[r2SCAN+rVV10] free-standing HfO2 slab (parent phase: monoclinic P21/c, orientation: (-111), cation layers: 6), p(2×1), clean surfaces, 2 substitutional La at Hf sites with 1 O vacancy per 87 Å² cell, dopants in the middle of the film (remark: not checked against measurements): mean La ECoN = 6.1, mean La bond distance = 2.368 Å, average net Bader charge per La atom = 2.13 e, minimum distance between lanthanum atoms = 3.76 Å, minimum distance between La and the oxygen vacancy = 1.59 Å, mean Δ(bond vector) far from dopants = 0.02 Å